Ru(CH2CHCHCH)(CO)3(a) → Ru(CO)3(a) + CH2CHCHCH(a) on the ruthenium (0001) surface
functional: r²SCAN+rVV10//rev-vdW-DF2
remark: this method puts whole depositions too far uphill
reaction energy for separately adsorbed reactants and products: -0.13 eV

clean (001) surface of C54-TiSi2, reaction HfCl4 → HfCl3* + Cl* at a full inhibitor layer of pyridine (bound by pyridine → C5H4N* + H*; 3.8 per nm²), less one molecule per cell,, surface cell area 1.57 nm²
functional: r²SCAN+rVV10
remark: not checked against measurements; the slab has a lower form
reaction energy to the adsorbed products, relative to the separated reactants: -0.43 eV

reaction MoCp2* + O* → Mo(cyclo[CCHCHCHCH])(Cp)* + OH* on Mo(321)
functional: rev-vdW-DF2
remark: this method puts whole depositions too far uphill
reaction energy for separately adsorbed reactants and products: 0.20 eV

formation of MoCl* and OH* from Mo(OH)Cl* on the Mo/N-terminated (001) facet of β-phase Mo2N
functional: optB88-vdW//rev-vdW-DF2
remark: this method puts whole depositions too far uphill
reaction energy for separately adsorbed reactants and products: 0.78 eV